β-Si₃N₄(0001) with respective NH₂ and NH surface densities of 6.0 and 6.0 nm⁻², reaction N-H* + SiH2I2 → N-SiHI2* + H2 (first ligand exchange), lateral cell size 1.50 nm² by rev-vdW-DF2//r2SCAN+rVV10 (remark: r2SCAN+rVV10 missed its lab check on barriers) -> activation energy from the adsorbed state 1.40 eV, TS energy relative to isolated reactants 0.79 eV, E(TS) − E(adsorbed products) 1.88 eV, largest energy rise from any state to any later state along the reaction coordinate, including product desorption 1.40 eV
Si(110) surface with each topmost Si atom capped by one hydrogen atom, reaction Si-H* + SiMe3(NMe2) → Si-SiMe3* + HNMe2 (SiMe3(NMe2) = (dimethylamino)trimethylsilane), slab cell with a surface area of 1.25 nm² by rev-vdW-DF2//r2SCAN+rVV10 (remark: r2SCAN+rVV10 missed its lab check on barriers; a higher saddle may lie on the way; the saddle covers only part of the step) -> activation barrier from the adsorbed state 1.57 eV, E_TS relative to the separated reactants 1.13 eV
amorphous SiO₂ surface bearing 4.1 OH per square nanometre, etch step (*O)3Si(OH) + HF(g) + HF(g) → (*O)2SiF(OH) + *OH + HF(g) (HF breaking the Si-O back bond, with a second HF as the proton's relay), at one SiO₄ unit with initial-state Si–O distances of 1.60, 1.63, 1.64 and 1.64 Å, lateral cell area 1.45 nm² by rev-vdW-DF2//r2SCAN+rVV10 (remark: r2SCAN+rVV10 missed its lab check on barriers; one patch of a glass that a learned potential made; one site of one small amorphous model; the surface is metastable, as it has a lower form) -> activation energy from the adsorbed state 0.96 eV, transition state energy with respect to the separated reactants 0.04 eV, reverse reaction barrier with the products still adsorbed 1.16 eV
otherwise H-covered Si(110), reaction CH3* + H* → CH4(g) (recombinative desorption) at two top atoms that surface each other across a trough (Ge-CH3 and Ge-H), 1.25 nm² cell by rev-vdW-DF2//r2SCAN+rVV10 (remark: r2SCAN+rVV10 missed its lab check on barriers; a state with two lone dangling bonds may have a lower, spin-polarized form) -> activation barrier from the start of the path 2.17 eV, reverse activation barrier measured from the adsorbed final state 1.04 eV